DFT results

Calculations on AgGeSb [No. 186] with DFT (LDA) yield an E_form of 0.2 eV/atom.

With MACE-MPA-0 (machine-learned potential), we obtain for ordered Rb0.5K0.5O3 [No. 12] (remark: doubtful: it relaxed to a cell whose proportions differ from the given one's by over 8%) an E_form of -0.9 eV/atom.

Calculations on Pb4Cd2Se3S3 [C2] with DFT-PBEsol (remark: doubtful: it relaxed to a cell whose proportions differ from the given one's by over 8%) yield an E_form of -0.5 eV/atom.

With revTPSS, we obtain for SnCd4S4Te [No. 160] (remark: doubtful: it includes the strain energy of another functional's geometry) an E_form of -0.4 eV/atom.

With DFT-HSE06, we obtain for AlZn2PdPt2Ti3 [No. 38] an E_form of -0.8 eV/atom.

Calculations on CdNaCsS2 [No. 119] with BLYP yield an E_form of -1.2 eV/atom.

With vdW-DF2, we obtain for Ga2FeO4 [No. 164] (remark: doubtful: it includes the strain energy of another functional's geometry) an E_form of -1.7 eV/atom.

Calculations on SnPbS2 [No. 123] with DFT-HSE06 yield an E_form of -0.5 eV/atom.

With DFT-r2SCAN, we obtain for ScLiSe2 [No. 166] an E_form of -1.8 eV/atom.

Calculations on Cu2HgBr2I2 [P1] with PET-OMat-S (machine-learned potential) yield an E_form of -0.4 eV/atom.

With DFT (LDA), we obtain for TlIrHfMg [No. 216] an E_form of -0.3 eV/atom.

With r2SCAN+SOC, we obtain for TlAgS2 [No. 115] an E_form of -0.2 eV/atom.

With rev-vdW-DF2, we obtain for Au5Rh3Ti4 [No. 12] (remark: doubtful: it includes the strain energy of another functional's geometry) an E_form of -0.4 eV/atom.

With DFT-r2SCAN, we obtain for Be2Na2AsP [No. 12] an E_form of -0.6 eV/atom.

Calculations on Cu6IrSc [No. 225] with DFT-r2SCAN yield an E_form of 0.0 eV/atom.

With DFT-HSE06, we obtain for Mo2Nb2Se5Te3 [No. 156] (remark: doubtful: it includes the strain energy of another functional's geometry) an E_form of -0.7 eV/atom.